Simulation summary

When an O atom (bonded to 3 In and 1 Zn; 2.85 Å from the defect) at interstitial H (charge -1; as H on metal; nearest metals Ga at 1.7 Å, In at 1.8 Å, Zn at 2.7 Å, In at 3.2 Å and In at 3.3 Å) in non-crystalline In–Ga–Zn oxide with [In]:[Ga]:[Zn] = 3:1:1 is calculated with r2SCAN (remark: such values missed their lab check; a learned potential made the glass; usually not the lowest form at this charge), the electric quadrupole coupling constant C_Q of the O-17 nucleus is -1.55 MHz and the electric field gradient asymmetry parameter is 0.54.

When a neutral Pb atom on Si's site in H-saturated Si(001)-(2×1) surface (2.36 nm² supercell) is calculated with r2SCAN+rVV10 (remark: this method missed its lab check), the segregation energy from the ninth atomic layer to the top atomic layer (negative if favourable) is -0.14 eV, the segregation energy from the ninth atomic layer to the second atomic layer (negative if favourable) is -0.27 eV, the segregation energy from the ninth atomic layer to the third atomic layer (between the dimer rows) (negative if favourable) is -0.34 eV, the segregation energy from the ninth atomic layer to the third atomic layer (under a dimer row) (negative if favourable) is 0.07 eV, the segregation energy from the ninth atomic layer to the fourth atomic layer (between the dimer rows) (negative if favourable) is -0.27 eV and the segregation energy from the ninth atomic layer to the fourth atomic layer (under a dimer row) (negative if favourable) is 0.20 eV.

When the gas-phase reaction Li(iPr-amd) + H2O → Li(OH) + HiPr-amd (iPr-amd: N,N'-diisopropylacetamidinato) is calculated with ωB97M(2)//PBE0-D3(BJ) (remark: not checked against measurements), the reaction enthalpy at 298 K is 35.4 kJ mol⁻¹.

When a Zn atom (bonded to 4 O; 2.57 Å from the defect) at interstitial H (charge +1; as a hydroxyl; nearest metals Zn at 2.4 Å, Zn at 2.4 Å, Zn at 2.6 Å, Zn at 2.7 Å and Zn at 2.7 Å) in a-In-Zn-O (cation ratio In:Zn = 1:5) is calculated with r2SCAN (remark: not checked against measurements; a learned potential made the glass; without the cell's charged background, about 0.2 eV higher per unit of positive charge; with the core hole its sign may differ), the Zn 1s binding energy shift in the initial-state approximation, relative to the Zn mean in the pristine film is 0.07 eV and the defect-induced initial-state shift in the Zn 1s binding energy of the same atom is 0.35 eV.

When the gas-phase reaction AlBr → Al + Br is calculated with ωB97M-V//PBE0-D3(BJ) (remark: not checked against measurements), the bond dissociation enthalpy, ΔH_298 is 439.8 kJ mol⁻¹, the Gibbs free energy change of the reaction at 298 K and 1 bar is 410 kJ mol⁻¹, the Gibbs free energy change of the reaction at 500 K and 1 bar is 390 kJ mol⁻¹ and the Gibbs free energy change of the reaction at 700 K and 1 bar is 369 kJ mol⁻¹.

We ran transition-state theory on ωB97M-V//r2SCAN+rVV10 on the reaction RuEt(CO)2* + H2 → RuH(CO)2* + C2H6 on methylated amorphous SiO2 (a model of SiOCH), with 2.8 Si-CH3 and 1.4 OH per nm², carrying the product of O-H* + RuCpEt(CO)2 → O-RuEt(CO)2* + CpH (1.45 nm² cell, gas at 10 Pa) (remark: not checked against measurements; one patch of a glass that a learned potential made; the slab may have a lower form) and found that its decadic logarithm of the reverse reaction rate constant, k in s⁻¹, at 250 °C is 3.9, its log10 of the rate coefficient for desorption of the gaseous product in s⁻¹ at 250 °C is 12.7 and its log10 γ (γ = reaction probability per collision) at 250 °C is -1.6.

We ran r2SCAN on an O atom (bonded to 1 In, 1 Ga and 1 Zn; 2.58 Å from the defect) at interstitial H (charge -1; as H on metal; nearest metals Ga at 1.5 Å, Ga at 2.7 Å, In at 2.8 Å, Ga at 3.0 Å and Ga at 3.0 Å) in non-crystalline In–Ga–Zn oxide with [In]:[Ga]:[Zn] = 1:2:1 (remark: not checked against measurements; a learned potential made the glass; usually not the lowest form at this charge; includes a lasting rearrangement of the glass; without the cell's charged background, about 0.2 eV higher per unit of positive charge; with the core hole its sign may differ) and found that its O 1s binding energy shift in the initial-state approximation, relative to the O mean in the pristine film is -0.07 eV and its defect-induced initial-state shift in the O 1s binding energy of the same atom is 0.05 eV.

When TiOsSi [Ima2] (geometry optimized at the r²SCAN level, axis convention c < a < b) is calculated with HSE06 + Boltzmann transport with a constant mean free path (remark: not checked against measurements), the three-axis-averaged transverse orbital Δρ/ρ(0) at Bℓ = 100 T nm (ℓ the mean free path) is 1.8 %, the three-axis-averaged transverse orbital Δρ/ρ(0) at Bℓ = 1000 T nm (ℓ the mean free path) is 56 %, the orbital contribution to the longitudinal magnetoresistance at Bλ = 100 T nm, averaged over x, y and z is 0.43 % and the orbital contribution to the longitudinal magnetoresistance at Bλ = 1000 T nm, averaged over x, y and z is 9.1 %.

We ran one-shot HSE06 on r2SCAN+rVV10 orbitals and geometries on a Pca2_1 Hf₀.₅Zr₀.₅O₂ (101) slab in vacuum (4 cation layers) (adsorbed OH⁻/H⁺ pairs at 1 per 37 Å² (anion on the positive face, cation on the negative), alternately stacked Hf and Zr planes, polar direction parallel to c) (remark: not checked against measurements; sensitive to the arrangement of H) and found that its ΔIP vs. bare film (bulk VBM reference, mean of both surfaces) is -0.10 eV.

We ran transition-state theory on optB88-vdW//r2SCAN+rVV10 on the reaction Ru(tmm)(CO)3 → Ru(tmm)(CO)2* + CO* (Ru(tmm)(CO)3 = tricarbonyl(trimethylenemethane)ruthenium) at a full inhibitor layer of butanal (bound by butanal → C4H7O* + ½ H2; 3.8 per nm²), less one molecule per cell, on bare Ru(0001) (1.57 nm² cell, gas at 10 Pa) (remark: not checked against measurements; from a constrained structure, not a true saddle; the inhibitors move aside, over an unknown barrier; the top may be a constrained point on the way into the layer; with estimated vibrations) and found that its log₁₀ of the net reaction rate per surface site (s⁻¹) at 150 °C, side reactions ignored is -0.3, its log₁₀ of the net reaction rate per surface site (s⁻¹) at 250 °C, side reactions ignored is -0.5 and its log₁₀ of the net reaction rate per surface site (s⁻¹) at 350 °C, side reactions ignored is -1.4.

We ran HSE06 on r2SCAN geometries on a Ga atom (neighbours O at 1.91, 1.91, 1.93 and 2.00 Å; nearest metal Ga at 2.92 Å; 1.89 Å from the defect) with the most spin in its sphere at an O vacancy (charge +1; the missing O was bonded to 3 Ga; nearest metals Ga at 1.7 Å, Ga at 1.9 Å, Ga at 2.4 Å, Ga at 3.3 Å and Ga at 3.6 Å) in amorphous Ga₂O₃ (a-Ga₂O₃) (remark: not checked against measurements; a learned potential made the glass; this method's Ga and In couplings were 30 to 70% too small in two measured radicals; the isotropic part lacks core polarization; this form is never the stable one in HSE06) and found that its isotropic component of the ⁶⁹Ga hyperfine coupling tensor is 1119 MHz, its principal ⁶⁹Ga hyperfine coupling constant of smallest magnitude is 1082 MHz, its gallium-69 principal hyperfine parameter A of intermediate magnitude is 1084 MHz and its largest-magnitude principal value of the ⁶⁹Ga hyperfine tensor is 1193 MHz.

We ran ωB97M-V//ωB97X-D3(BJ) on gas-phase formation of a rearranged OCH₂CF₃⁺ ion via e⁻ + InCl₂(OCH₂CF₃) → InCl₂ + OCH₂CF₃⁺ + 2e⁻ (remark: not checked against measurements) and found that its reaction threshold energy from thermochemistry at 0 K is 10.93 eV.

When an O atom (bonded to 3 In; to 4 In without the defect; 3.75 Å from the defect) at interstitial H (charge +1; as a hydroxyl; nearest metals Zn at 2.6 Å, In at 2.7 Å, Zn at 2.8 Å, In at 2.9 Å and In at 3.2 Å) in amorphous In-Zn oxide (In:Zn = 5:1) is calculated with r2SCAN (remark: not checked against measurements; a learned potential made the glass; without the cell's charged background, about 0.2 eV higher per unit of positive charge; with the core hole its sign may differ), the O 1s binding energy shift in the initial-state approximation, relative to the O mean in the pristine film is -0.23 eV and the defect-induced initial-state shift in the O 1s binding energy of the same atom is 0.14 eV.

When Si2 adsorbed on Si-terminated tetragonal WSi2(112) is calculated with RPBE//rev-vdW-DF2 (remark: the same calculation in rev-vdW-DF2 missed its lab check; the surface itself rearranges), the reaction energy of formation from gaseous SiH₄ and gaseous H₂ is -0.06 eV.

We ran RPBE on rescaled rev-vdW-DF2 geometries on subsurface interstitial O under the Ni-terminated δ-Ni2Si(100) surface (axes b < a < c, the most weakly bound atom of an adsorbed layer of 9.6 O atoms/nm² (5 per cell), with the others left on the surface, most stable site 2.15 to 4.3 Å deep) (remark: the same calculation in rev-vdW-DF2 missed its lab check on pure metals; reference state: metastable, as a structure with another adatom moved lies lower) and found that its energy relative to the adsorbed state O* is 1.84 eV.

When the reaction O-Hf(NEtMe)3* + H2O → O-Hf(NEtMe)2(OH)* + HNEtMe (co-reactant's ligand exchange; following O-H* + Hf(NEtMe)4 → O-Hf(NEtMe)3* + HNEtMe; the grafted Hf is bonded to one O and one OH of the surface) on hydroxyl-covered (0001) face of hexagonal La₂O₃ with an areal density of 10.0 OH nm⁻² (1.20 nm² surface cell) is calculated with rev-vdW-DF2//r2SCAN+rVV10 (remark: r2SCAN+rVV10 missed its lab check on barriers; the barrier may be largely the molecule's release from another site), the ΔE‡ (from the adsorbed state) is 0.34 eV, the ΔE‡ measured from the infinitely separated reactants is -0.44 eV, the backward barrier from the adsorbed products is 0.60 eV and the overall energy barrier including desorption (largest rise from any state to a later one) is 0.51 eV.

When B-doped 4H-SiC (P6₃mc, 1.56% of C sites substituted, 7.6×10²⁰ cm⁻³) (neutral impurity under periodic boundary conditions, cubic-like (k) site surrounded by 4 Si, site-symmetry group 3m, cell held at the undoped r2SCAN lattice, without spin-orbit coupling) is calculated with r2SCAN (remark: not checked against measurements; another form is close in energy, and other methods may prefer it; the moment in the relaxation may come from a coarse k-mesh; its carriers are neither clearly free nor bound), the spin magnetic moment per dopant atom is 0.17 Bohr magnetons.

When wurtzite AlN doped with 8.33% B on the cation sites, with the dopants aligned in continuous columns along the c axis (monodomain state, Al₄₄B₄N₄₈ cell at its equilibrium lattice parameters) is calculated with r2SCAN+rVV10 (remark: not checked against measurements), the 33 component of the piezoelectric stress tensor e is 1.49 C/m2, the 31 component of the piezoelectric stress tensor e is -0.55 C/m2, the 15 component of the piezoelectric stress tensor e is -0.24 C/m2 and the thin-film piezoelectric stress constant e31,f (clamped) is -0.98 C/m2.

We ran harmonic transition-state theory on rev-vdW-DF2 on the surface reaction SiF₂I₂* → SiFI₂* + F* on the Si-terminated MnP-type RhSi(011) surface (axes b < a < c) (remark: this method missed its lab check on barriers; the path may rise further; only an estimate, as no saddle converged; further bonds break past the saddle) and found that its log10 of the forward rate coefficient in s⁻¹ at 200 °C is 10.3, its log10 of the forward rate coefficient in s⁻¹ at 300 °C is 10.6, its log10 of the forward rate coefficient in s⁻¹ at 400 °C is 10.8, its log10(k_rev/s⁻¹) at 300 °C, per site at unit coverages is -1.7 and its log10 of the reactive uptake coefficient per gas-surface collision at T = 300 °C is -0.7.

We ran scalar-relativistic Hartree-Fock on the Sb–La pair (neutral atoms, isolated) (lowest-energy electronic solution found, head-on encounter, energy as ECM) (remark: not checked against measurements) and found that its apsis of the collision at 1000 eV is 0.748 Å and its apsis of the collision at 3000 eV is 0.537 Å.

We ran r2SCAN on indium monophosphide [F-43m] (compressive loading in the [110] direction, uniaxial stress state) (remark: past the first instability in r2SCAN) and found that its In-P bond length (most elongated or least shortened bond) under a compressive strain of 21% is 2.539 Å and its In-P bond length (most elongated or least shortened bond) under a compressive strain of 22% is 2.564 Å.

When the mean line of the regular N atoms inside the amorphous Si3N4 in a stack of Si₃N₄ film on the Si(111) substrate is calculated with PBEsol on HSE06 geometries (remark: one small model of the interface), the site-to-site standard deviation of the initial-state N 1s binding energy shift is 0.43 eV.

We ran r2SCAN+rVV10 on the reaction [C4H9O3P]H* + HfCl4 → [C4H9O3P]HfCl3* + HCl at a full inhibitor layer of butylphosphonic acid (bound by BuPO3H2 → PC4H10O3* + ½ H2; 5.9 per nm²), less one molecule per cell, on clean (110) surface of molybdenum (1.54 nm² supercell) (remark: the reference layer relaxed to a lower form) and found that its r‡(H–Cl) for the reacting atoms is 1.38 Å, its r‡(Hf–O) for the reacting atoms is 2.07 Å, its r‡(O–H) for the reacting atoms is 1.55 Å and its r‡(Hf–Cl) for the reacting atoms is 2.58 Å.

When an O atom (bonded to 1 In and 2 Ga; 3.15 Å from the defect) at interstitial H (charge -1; as a hydroxyl; nearest metals Zn at 2.3 Å, Ga at 2.4 Å, Ga at 2.4 Å, In at 2.8 Å and In at 2.9 Å) in non-crystalline In–Ga–Zn oxide with [In]:[Ga]:[Zn] = 2:2:1 is calculated with LAK on r2SCAN geometries (remark: such values missed their lab check; a learned potential made the glass; it may ionize in a larger cell; metals trap two of the electrons, and in HSE06 such forms are almost never as stable as charge +1), the electric quadrupole coupling constant C_Q of the O-17 nucleus is 5.08 MHz.